With r²SCAN+U, we obtain for ZrVO$_{4}$ [Cmmm, No. 65] a conduction-band density-of-states effective mass of 2.5 m₀, an effective density of states at the conduction band edge at 300 K of 9.9e+19 per cm³, an energy separation to the next conduction band of the same spin of 0.00 eV, a hole effective mass of 2.2 m₀, a hole DOS mass m$_{dh}$ of 7.9 m₀ and an effective DOS N$_{v}$ (T = 300 K) of 5.5e+20 per cm³. Calculations on PaPuO$_{4}$ [I4$_{1}$/amd, No. 141] with DFT (r2SCAN) yield a conduction-band density-of-states effective mass of 4.5 m₀, an effective density of states at the conduction band edge at 300 K of 2.4e+20 per cm³, an energy separation to the next conduction band of the same spin of 0.05 eV, a separation between E$_{c}$↑ and E$_{c}$↓ of 0.25 eV, a hole effective mass of 8.7 m₀ and a hole DOS mass m$_{dh}$ of 12 m₀. With DFT (r2SCAN), we obtain for Y2TiMoO8 [I-4] a conduction-band density-of-states effective mass of 6.7 m₀, an effective density of states at the conduction band edge at 300 K of 4.4e+20 per cm³, an energy separation to the next conduction band of 0.20 eV, a hole effective mass of 4.1 m₀, a hole DOS mass m$_{dh}$ of 7.4 m₀ and an effective DOS N$_{v}$ (T = 300 K) of 5.1e+20 per cm³. With DFT (r2SCAN), we obtain for NaTl$_{3}$Cu$_{4}$Te$_{2}$O$_{12}$ [C2/m, No. 12] a conduction-band density-of-states effective mass of 2.4 m₀, an effective density of states at the conduction band edge at 300 K of 9.4e+19 per cm³, an energy separation to the next conduction band of the same spin of 0.17 eV, a hole effective mass of 16 m₀, a hole DOS mass m$_{dh}$ of 9.7 m₀ and an effective DOS N$_{v}$ (T = 300 K) of 7.6e+20 per cm³. With DFT (r2SCAN), we obtain for Rb$_{3}$YNb$_{2}$O$_{8}$ [P$\bar{3}$m1, No. 164] a conduction-band density-of-states effective mass of 1.8 m₀, an effective density of states at the conduction band edge at 300 K of 6e+19 per cm³, an energy separation to the next conduction band of 0.00 eV, a hole effective mass of 4.1 m₀, a hole DOS mass m$_{dh}$ of 9.0 m₀ and an effective DOS N$_{v}$ (T = 300 K) of 6.8e+20 per cm³. Calculations on TlScS2 [P63/mmc] with DFT (r2SCAN) yield a conduction-band density-of-states effective mass of 4.2 m₀, an effective density of states at the conduction band edge at 300 K of 2.2e+20 per cm³, an energy separation to the next conduction band of 0.00 eV, a hole effective mass of 0.37 m₀, a hole DOS mass m$_{dh}$ of 0.48 m₀ and an effective DOS N$_{v}$ (T = 300 K) of 8.4e+18 per cm³. With r²SCAN+rVV10, we obtain for Cs$_{6}$HgBr$_{5}$ [C2/m, No. 12] a conduction-band density-of-states effective mass of 2.5 m₀, an effective density of states at the conduction band edge at 300 K of 1e+20 per cm³, an energy separation to the next conduction band of the same spin of 0.00 eV, a hole effective mass of 13 m₀, a hole DOS mass m$_{dh}$ of 8.1 m₀ and an effective DOS N$_{v}$ (T = 300 K) of 5.8e+20 per cm³. Calculations on K$_{3}$BiO$_{3}$ [I$\bar{4}$3m, No. 217] with DFT (r2SCAN) yield a conduction-band density-of-states effective mass of 6.8 m₀, an effective density of states at the conduction band edge at 300 K of 4.4e+20 per cm³, an energy separation to the next conduction band of 0.00 eV, a hole effective mass of 31 m₀, a hole DOS mass m$_{dh}$ of 30 m₀ and an effective DOS N$_{v}$ (T = 300 K) of 4.2e+21 per cm³. Calculations on Ba$_{7}$Sn(BO$_{3}$)$_{6}$ [R$\bar{3}$, No. 148] with DFT (r2SCAN) yield a conduction-band density-of-states effective mass of 0.69 m₀, an effective density of states at the conduction band edge at 300 K of 1.5e+19 per cm³, an energy separation to the next conduction band of 1.35 eV, a hole effective mass of 16 m₀, a hole DOS mass m$_{dh}$ of 18 m₀ and an effective DOS N$_{v}$ (T = 300 K) of 1.9e+21 per cm³. Calculations on Li2Fe3(P2O7)2 [P21/c] with r²SCAN+U yield a conduction-band density-of-states effective mass of 18 m₀, an effective density of states at the conduction band edge at 300 K of 1.9e+21 per cm³, an energy separation to the next conduction band of the same spin of 0.21 eV, a hole effective mass of 41 m₀, a hole DOS mass m$_{dh}$ of 19 m₀ and an effective DOS N$_{v}$ (T = 300 K) of 2.1e+21 per cm³. With DFT (r2SCAN), we obtain for Ba$_{3}$Ta$_{2}$O$_{8}$ [R$\bar{3}$m, No. 166] a conduction-band density-of-states effective mass of 0.45 m₀, an effective density of states at the conduction band edge at 300 K of 7.7e+18 per cm³, an energy separation to the next conduction band of 0.51 eV, a hole effective mass of 4.4 m₀, a hole DOS mass m$_{dh}$ of 14 m₀ and an effective DOS N$_{v}$ (T = 300 K) of 1.4e+21 per cm³. With r²SCAN+U, we obtain for K$_{2}$CoF$_{4}$ [C2/m, No. 12] a conduction-band density-of-states effective mass of 39 m₀, an effective density of states at the conduction band edge at 300 K of 6.1e+21 per cm³, an energy separation to the next conduction band of the same spin of 0.70 eV, a hole effective mass of 24 m₀, a hole DOS mass m$_{dh}$ of 14 m₀ and an effective DOS N$_{v}$ (T = 300 K) of 1.4e+21 per cm³. With r²SCAN+rVV10, we obtain for C$_{12}$H$_{13}$N$_{3}$O$_{5}$ [P$\bar{1}$, No. 2] a conduction-band density-of-states effective mass of 8.5 m₀, an effective density of states at the conduction band edge at 300 K of 6.2e+20 per cm³, an energy separation to the next conduction band of 0.07 eV, a hole effective mass of 15 m₀, a hole DOS mass m$_{dh}$ of 12 m₀ and an effective DOS N$_{v}$ (T = 300 K) of 1.1e+21 per cm³. With DFT (r2SCAN), we obtain for LaEuCuO$_{4}$ [I4mm, No. 107] a conduction-band density-of-states effective mass of 2.4 m₀, an effective density of states at the conduction band edge at 300 K of 9.6e+19 per cm³, an energy separation to the next conduction band of the same spin of 0.37 eV, a hole effective mass of 1.3 m₀, a hole DOS mass m$_{dh}$ of 3.0 m₀ and an effective DOS N$_{v}$ (T = 300 K) of 1.3e+20 per cm³. Calculations on Rb$_{2}$LiGdI$_{6}$ [Fm$\bar{3}$m, No. 225] with r²SCAN+rVV10 yield a conduction-band density-of-states effective mass of 26 m₀, an effective density of states at the conduction band edge at 300 K of 3.3e+21 per cm³, an energy separation to the next conduction band of the same spin of 0.04 eV, a separation between E$_{c}$↑ and E$_{c}$↓ of 0.68 eV, a hole effective mass of 1.2 m₀ and a hole DOS mass m$_{dh}$ of 4.5 m₀. Calculations on Ag$_{4}$Cu$_{6}$F$_{19}$ [I23, No. 197] with DFT (r2SCAN) yield a conduction-band density-of-states effective mass of 33 m₀, an effective density of states at the conduction band edge at 300 K of 4.8e+21 per cm³, an energy separation to the next conduction band of the same spin of 0.00 eV, a hole effective mass of 32 m₀, a hole DOS mass m$_{dh}$ of 15 m₀ and an effective DOS N$_{v}$ (T = 300 K) of 1.5e+21 per cm³.